DFT results

Crystal & Symmetry & System & Method & DOS within ~0.2 eV of E$_F$ [states/eV per atom] \\
\hline
YNi$_2$Zn & Pmma & +1.2% shear, axes [100] and [001] & DFT-LDA & 0.706 \\